Simulation summary

Formula; Method; Remark; Result
amorphous Hf59La32Sr9 oxynitride with 30% N; r2SCAN+rVV10; a learned potential made the glass; "mean Born charge (Hf) 4.52 e; mean Born charge (La) 4.16 e; mean Born charge (N) -3.13 e; mean Born charge (O) -2.63 e; mean Born charge (Sr) 2.58 e"
amorphous SiBN:H (11 at.% Si, 39 at.% B, 27 at.% N and 23 at.% H, density 2.801 g/cm³); r2SCAN+rVV10; "a learned potential made the glass; the glass is under strong stress"; "mean Born charge (B) 0.95 e; mean Born charge (H) -0.22 e; mean Born charge (N) -2.39 e; mean Born charge (Si) 2.90 e"
amorphous Zn21.4Sn11.7Ga8.8O58.1; r2SCAN+rVV10; a learned potential made the glass; "mean Born charge (Ga) 2.96 e; mean Born charge (O) -2.04 e; mean Born charge (Sn) 3.98 e; mean Born charge (Zn) 2.16 e"
amorphous Hf26.1Al8.7O65.2; r2SCAN+rVV10; a learned potential made the glass; "mean Born charge (Al) 3.04 e; mean Born charge (Hf) 4.84 e; mean Born charge (O) -2.34 e"